| crystal | symmetry | system | method | remark | result |
|---|---|---|---|---|---|
| Al6 As5 Be1 P2 | C2 | short dopant–dopant distance | r2SCAN+D3(BJ) | - | calculated E_gap (HOMO-LUMO) 0.000 eV |
| CaNbBi2O8 | Cmmm | (100) surface, 10.4 Å film | BLYP | - | DOS near EF (about ±0.2 eV) 0.284 states/eV per atom |
| lead(II) oxide (PbO) | Pnma | isolated sheet, 1L | HSE06+BSE | - | electron–hole binding energy of the lowest direct excitonic state 0.805 eV; lowest bright exciton energy 2.651 eV |
| As2 La1 Pd2 Sr1 | Imm2 | - | vdW-DF | doubtful: it includes the strain energy of another functional's geometry | formation energy -1.1 eV per atom |
| Al3 Co6 Ni2 Rh1 | Fmmm | neutral nitrogen in an interstitial position (N_i), 36-atom supercell, referenced to the pure elements | DFT (r2SCAN) | doubtful: the cells may differ in a second way, such as a distortion that only some of them made, so their differences needn't come from the stated change | ΔEf 0.3 eV |
| Ag3 P1 Se4 | Pmn21 | nickel replacing phosphorus (Ni_P), 1 out of 4 | DFT-PBEsol | - | energy of substitution 0.9 eV |
| majindeite (Mg2Mo3O8) | - | sodium replacing magnesium (Na_Mg) (6-fold site), 1 out of 4 | DFT-PBEsol | doubtful: this method may have relaxed the cell to another structure than the given one | energy of substitution 2.2 eV |
| Sc6PAs5 | C2/m | - | HISS | - | DOS near EF (about ±0.4 eV) 0.065 states/eV per atom |